Computed values

β-Si3N4, germanium substitutional on nitrogen (Ge(N)), charge +2, spin 1/2, on the N site with 3 Si at a mean 1.73 Å, about C1 symmetry, nucleus: N with 3 Si at 1.68 to 1.75 Å, 3.24 Å from the atom with the most spin
functional: hybrid DFT (HSE06)
remark: this charge is never the stable one
isotropic hyperfine parameter A_iso of ¹⁴N: 6.11 MHz
dipolar hyperfine coupling T of ¹⁴N (A∥ = A_iso + 2T): 2.47 MHz
¹⁴N nuclear quadrupole coupling constant: -2.00 MHz
asymmetry parameter of the electric-field-gradient (EFG) tensor: 0.23
net spin within the atom's Voronoi cell: 0.043 electrons
Ns↑ − Ns↓ in the atom's PAW sphere: 0.003 electrons

monoclinic (P21/c) Hf0.5Zr0.5O2 where Y and Ti occupy 6.25% and 3.12% of the cation sites and compensating vacancies occupy 1.56% of the O sites, stress-free, one quasi-random Zr15Hf14Y2TiO63 cell
functional: DFT (r2SCAN)
remark: not checked against measurements
pseudocubic short-axis length: 5.161 Å
intermediate-length cell edge in the pseudocubic setting: 5.209 Å
max(apc, bpc, cpc): 5.315 Å

reaction CoCl2* + SiCl3* → CoCl* + SiCl4* on the Co/Si-terminated CoSi(100) surface
functional: harmonic transition-state theory on r2SCAN+rVV10//rev-vdW-DF2
remark: the same calculation in rev-vdW-DF2 missed its lab check on barriers; the energy of spin polarization is rev-vdW-DF2's; the slab's lower magnetic state isn't used
200 °C forward rate constant per site at unit coverages, log10(k/s⁻¹): -5.8
300 °C forward rate constant per site at unit coverages, log10(k/s⁻¹): -2.4
400 °C forward rate constant per site at unit coverages, log10(k/s⁻¹): 0.1

bare Si(100), with buckled dimers (p(2×2)), reacted SF6 (split into F3S (on Si) and 3 × F (on Si)), coverage 0.85 per nm²
functional: r2SCAN on r2SCAN+rVV10 geometries
remark: other products may be lower
adsorbate-induced vacuum level shift relative to the adsorbate-free surface: 0.64 eV

C [Fd-3m], cleavage along the (111) plane, cut between atomic planes 1.54 Å apart
functional: DFT (r2SCAN)
remark: on a k-mesh that may miss the band edges
calculated band gap at large rigid separation: 1.78 eV

an isolated pair of neutral Sc and Kr atoms, lowest electronic state found, relative to the separate atoms
functional: scalar-relativistic LDA
remark: not checked against measurements
potential energy of interaction with the atoms 3.25 Å apart: -0.044 eV
potential energy of interaction with the atoms 3.5 Å apart: -0.059 eV

single adsorbed Ir atom on Ir(111) surface-alloyed with Ge to 25% of the top layer
functional: transition-state theory on r2SCAN+rVV10
remark: not checked against measurements; the adatom is metastable, as it's lower once it enters or rearranges the surface; the adatom is partly embedded, or the surface buckles under it; the added element's arrangement is assumed; the prefactor is assumed, and may be tenfold off
site-exchange rate per path with a top-layer atom, 25 °C: 2.7e+10 s⁻¹
site-exchange rate per path with a top-layer atom, 100 °C: 7.3e+10 s⁻¹

methylated amorphous SiO2 with 2.8 × 10¹⁴ Si-CH3/cm² and 1.4 × 10¹⁴ OH/cm² (SiOCH model), inhibitor layer of (dimethylamino)dimethyl(3,3,3-trifluoropropyl)silane (bound by SiMe2(C2H4CF3)(NMe2) + H* → SiC5H10F3* + C2H7N), 1.45 nm² cell
functional: ωB97M-V//r2SCAN+rVV10
remark: r2SCAN+rVV10 missed its lab check on layers' densities and losses; another form might fill its gaps; one patch of a glass that a learned potential made; the slab may have a lower form
saturation coverage, until sites run out or further molecules gain over 0.5 eV less than the first: 0.7 molecules per nm²

4H-SiC [P63mc], Sn on C's site, 4H polytype, hexagonal (h) C site, neutral, 1e20 defects/cm³
functional: r2SCAN + T-matrix and Boltzmann transport
remark: this method missed its lab check
mean rate of pure mass-difference scattering of phonons by defects at 2 THz: 1.3 ns⁻¹
mean rate of pure mass-difference scattering of phonons by defects at 3 THz: 11 ns⁻¹
mean rate of pure mass-difference scattering of phonons by defects at 4 THz: 78 ns⁻¹
mean rate of pure mass-difference scattering of phonons by defects at 6 THz: 310 ns⁻¹
mean rate of pure mass-difference scattering of phonons by defects at 8 THz: 79 ns⁻¹
mean rate of pure mass-difference scattering of phonons by defects at 12 THz: 76 ns⁻¹

a-In-Zn-O (cation ratio In:Zn = 2:1), O atom (bonded to 3 In and 1 Zn; 3.87 Å from the defect) at interstitial H (charge -1; as H on metal; nearest metals Zn at 1.7 Å, In at 2.0 Å, Zn at 2.7 Å, In at 2.8 Å and In at 3.2 Å)
functional: DFT (r2SCAN)
remark: such values missed their lab check; a learned potential made the glass; usually not the lowest form at this charge
oxygen-17 quadrupolar coupling C_Q: 2.09 MHz
EFG tensor asymmetry: 0.66

W80C20 in the amorphous state, melt-quenched
functional: DFT (PBEsol)
remark: a learned potential made the glass
characteristic distance from C to its nearest C neighbour: 3.06 Å
characteristic distance from C to its nearest W neighbour: 2.07 Å
characteristic distance from W to its nearest W neighbour: 2.63 Å

amorphous phase of Zn2SiO4, reaction Si-O + H2O → Si-OH + H-O of one molecule with one Si-O bond, at one 1.62 Å bond picked for a low transition state, with the attacked Si bonded to 4 O, and the leaving O to 1 Si and 2 Zn at angles of 95° and 142° to the bond
functional: r2SCAN+rVV10
remark: a learned potential made the glass; the attacked bond doesn't fully break
calculated Eg(Γ) at the transition state: 2.85 eV
calculated Γ-point band gap of the product supercell: 2.86 eV

TiF2* decomposition to TiF* + F* on the Si termination of C49-TiSi2(021) in the a < c < b cell setting
functional: r2SCAN+rVV10//rev-vdW-DF2
remark: this method puts whole depositions too far uphill; the surface itself rearranges
ΔE of reaction with adsorbates at infinite separation: -0.05 eV

metathesis reaction SnCl4 + AlI3 → SnCl3I + AlClI2 in the gas phase
functional: PW6B95-D3(BJ) on a saddle from the learned potential OrbMol-v2
remark: not checked against measurements; DFT didn't confirm this saddle
singlet TS electronic energy with respect to the isolated reactants: -45.3 kJ/mol

amorphous Al2O3 with 7.2 OH groups/nm², surface O atom (bonded to H and 2 Al; donating an H bond to O; 2.5 Å below the adsorbate-free surface's top heavy atom) beside intact adsorbed BH3, coverage 0.90 per nm²
functional: PBEsol ΔSCF on r2SCAN+rVV10 geometries
remark: its lab check passed, but had no case like this; one small patch, and a learned potential made the glass; the surface is metastable, as it has a lower form; a bond of the surface opens
BE(O 1s) relative to E_vac of the surface prior to adsorption (single-line experimental calibration): 537.97 eV
O 1s core-level shift with respect to the substrate line: 1.93 eV

clean W(110), reaction Ru(tmm)(CO)3 → Ru(tmm)(CO)2* + CO* (Ru(tmm)(CO)3 = tricarbonyl(trimethylenemethane)ruthenium), 1.13 nm² cell, gas at 10 Pa
functional: transition-state theory on optB88-vdW//r2SCAN+rVV10
remark: r2SCAN+rVV10 missed its lab check on sticking probabilities; the adsorbed molecule has a nearly broken bond; with estimated vibrations
log10[k(250 °C)/s⁻¹] for the adsorbed precursor state reacting: 9.8

generalized stacking fault at half of the 1/6[11-2] displacement on (111) in a random fcc Au0.75Pt0.25 alloy, without segregation
functional: DFT (r2SCAN)
remark: rough
expansion normal to the fault plane: 0.10 Å

organosilicate glass (SiCOH) in porous form (methyl:Si = 2:3, cell formula Si27C18O45H54), reaction Si-CH3 + H2 → Si-H + CH4 of one molecule with one Si-CH3 bond, at one 1.84 Å bond picked for a low transition state, with the attacked Si bonded to 3 O and 1 C, and the leaving C to 3 H and 1 Si at angles of 110°, 111° and 111° to the bond, in the product
functional: r2SCAN+rVV10
remark: the glass is a bond-switching model
Bader charge on the attacked Si atom: 3.12 e
QTAIM charge of the molecule's attacking H atom: -0.67 e

amorphous In-Ga-Zn oxide (In:Ga:Zn = 4:2:3), In atom (bonded to 6 O; 3.38 Å from the defect) at an O vacancy holding two H (charge +2; as one H on metal and a hydroxyl; the missing O was bonded to 1 In, 1 Ga and 2 Zn; nearest metals Ga at 1.8 Å, Zn at 2.1 Å, In at 2.5 Å, Zn at 2.9 Å and Zn at 3.5 Å)
functional: DFT (r2SCAN)
remark: not checked against measurements; a learned potential made the glass; without the cell's charged background, about 0.2 eV higher per unit of positive charge; with the core hole its sign may differ
In 1s XPS binding energy shift (initial-state approximation) referenced to the mean of all In sites in the defect-free film: -0.21 eV
initial-state contribution to the In 1s binding energy shift, referenced to the same atom with no defect present: 0.07 eV

metathesis reaction WF6 + SiH(CH3)3 → WHF5 + SiF(CH3)3 in the gas phase
functional: r2SCAN-D4//ωB97X-D3(BJ)
remark: not checked against measurements; part of the path wasn't followed, so the barrier may be higher
enthalpy of activation at 298 K (singlet pathway, from separated reactants): 77.5 kJ/mol

the reactant complex of the gas-phase reaction MoOCl4 + Si(OCH3)(OSiH3)3 → MoO(OSi(OSiH3)3)Cl3 + CH3Cl, singlet; second reactant: a molecular model of a methoxy group; surface modeled: silica
functional: ωB97M-V//ωB97X-D3(BJ)
remark: not checked against measurements
H − H(separated reactants) at 298 K: -64.0 kJ/mol

gas-phase formation of NbClI4 and HI from NbI5 and HCl by protonolysis
functional: transition-state theory with Eckart tunneling on PW6B95-D3(BJ)//ωB97X-D3(BJ)
remark: the same calculation in ωB97M-V missed its lab check on rates
base-10 logarithm of the limiting high-pressure rate constant k∞ in cm³ molecule⁻¹ s⁻¹ at 100 °C: -15.8
base-10 logarithm of the limiting high-pressure rate constant k∞ in cm³ molecule⁻¹ s⁻¹ at 200 °C: -15.3
base-10 logarithm of the limiting high-pressure rate constant k∞ in cm³ molecule⁻¹ s⁻¹ at 300 °C: -14.9
base-10 logarithm of the limiting high-pressure rate constant k∞ in cm³ molecule⁻¹ s⁻¹ at 400 °C: -14.6

Ag-doped Σ27(115)[1-10] STGB in fcc Cu, one solute atom per 1.00 nm²
functional: DFT (r2SCAN)
remark: only its sign was checked against measurements
ΔW_sep per solute atom (Rice-Wang), solute at the most stable site of either fracture surface, negative for embrittlement: -0.31 eV
change in work of separation per unit area (solute at its most stable site on either fracture surface): -0.05 J m⁻²

amorphous multicomponent oxide with In, Ga and Zn cations in a mole ratio of 2:1:1, In atom (bonded to 6 O; to 5 O without the defect; 2.90 Å from the defect) at interstitial H (charge -1; as a hydroxyl; nearest metals Zn at 2.4 Å, Ga at 2.9 Å, In at 2.9 Å, In at 2.9 Å and In at 3.0 Å)
functional: LAK on r2SCAN geometries
remark: such values missed their lab check, which had only other elements; a learned potential made the glass; it may ionize in a larger cell; metals trap two of the electrons, and in HSE06 such forms are almost never as stable as charge +1
¹¹⁵In nuclear quadrupole coupling constant (C_Q): -306 MHz

gas-phase reaction Hf(iPr)(NMe2)3 → HfH(NMe2)3 + propene
functional: PBE0-D3(BJ)
absolute value of the TS imaginary frequency: 228 cm-1
TS C-H bond distance (cleaving bond): 1.847 Å
TS Hf-C bond distance (cleaving bond): 2.546 Å
length of the incipient Hf-H bond at the first-order saddle point: 1.899 Å

amorphous multicomponent oxide with In, Ga and Zn cations in a mole ratio of 10:1:1, In atom (bonded to 5 O; 2.57 Å from the defect) at interstitial H (charge -1; as a hydroxyl; nearest metals Zn at 2.3 Å, Ga at 2.4 Å, In at 2.6 Å, In at 2.6 Å and In at 2.9 Å)
functional: DFT (r2SCAN)
remark: not checked against measurements; a learned potential made the glass; it may ionize in a larger cell; metals trap two of the electrons, and in HSE06 such forms are almost never as stable as charge +1; includes a lasting rearrangement of the glass; without the cell's charged background, about 0.2 eV higher per unit of positive charge; with the core hole its sign may differ
In 1s XPS binding energy shift (initial-state approximation) referenced to the mean of all In sites in the defect-free film: -0.01 eV
initial-state contribution to the In 1s binding energy shift, referenced to the same atom with no defect present: 0.18 eV

O on C's site in a stack of amorphous HfO2 between Ti3AlC(001) electrodes, 2.0 Å inside the electrode from interface 1, at a site bonded to 6 Ti, 7.2×10¹³ per cm²
functional: DFT (PBEsol)
remark: one site in one model; not checked against measurements
formation energy at the electrode's Fermi level (against O2 molecules and graphite): -3.38 eV

TiN(100) (clean surface), Ta atom (bonded to 5 Cl, and to N of the surface) of intact adsorbed TaCl5, coverage 0.86 per nm²
functional: RPBE ΔSCF on r2SCAN+rVV10 geometries
remark: not checked against measurements; less sure for a transition metal in a compound
Ta 4f7/2 chemical shift from tantalum bonded to 5 Cl in the free TaCl5 molecule, vacuum-referenced by adding the adsorbate-free surface's work function: -6.61 eV

hexagonal La2O3 [P-3m1], oxygen vacancy (V(O)), charge +1, spin 1/2, on the O site with 6 La at a mean 2.73 Å, about D3d symmetry, nucleus: O with 4 La at 2.37 to 2.40 Å, 2.4 Å from the atom with the most spin, mean of 6 alike
functional: r2SCAN on HSE06 geometries
electric quadrupole interaction constant eQV_zz/h of O-17: -0.41 MHz
net spin within the atom's Voronoi cell: 0.002 electrons

dissociation of H from adsorbed SiH3OC(CH3)(CHC(CH3)(O)), leaving SiH2OC(CH3)(CHC(CH3)(O))* with H* also adsorbed, at Pt(111)
functional: optB88-vdW//rev-vdW-DF2
remark: the same calculation in rev-vdW-DF2 missed its lab check; it probably has a faster way to split; the saddle is mainly another motion than the bond's breaking
apparent activation energy relative to the gas-phase reactant: -1.23 eV

electron-impact ion-pair formation from gas-phase BOI giving BI⁺ and O⁻
functional: ωB97M-V//ωB97X-D3(BJ)
remark: not checked against measurements
reaction threshold energy from thermochemistry at 0 K: 16.35 eV

gaseous Ge(SH)3, name: tris(sulfanyl)germanium
functional: ωB97M-V//ωB97X-D3(BJ)
cation relaxation energy (E_relaxed − E_neutral geometry): -1.06 eV
anion relaxation energy (E_relaxed − E_neutral geometry): -0.81 eV